First-principles data

Q: What does r2SCAN+rVV10 give for tricarbonyl(trimethylenemethane)ruthenium adsorbed on a full inhibitor layer of bis(dimethylamino)dimethylsilane (bound by SiMe2(NMe2)2 → SiC6H17N2* + ½ H2; 2.0 per nm²), less one molecule per cell, on bare Mo(110) (1.54 nm² cell) (remark: the adsorbed molecule has taken so much charge that it has all but reacted; the inhibitors move aside, over an unknown barrier)?
A: The minimum O(molecule)–Mo(surface) distance is 2.10 angstrom, the minimum C(molecule)–Mo(surface) distance is 2.09 angstrom, the precursor Ru height above the top non-hydrogen atom of the undisturbed layer is -2.5 angstrom and the net QTAIM (Bader) charge of the adsorbed species is -3.38 e.